Formula  Space group  Functional  Result
Cd1 Te4 Zn3(110) surface  P-43m  DD-RSH-CAM, as a correction to r²SCAN+rVV10  depth of the valence band maximum below the vacuum level from DD-RSH-CAM 5.86 eV; DD-RSH-CAM electron affinity 3.36 eV
S5 Sc4 Se1  C2/m  DD-RSH-CAM with spin-orbit coupling  calculated lowest direct band-to-band transition energy minus band gap in DD-RSH-CAM 0.00 eV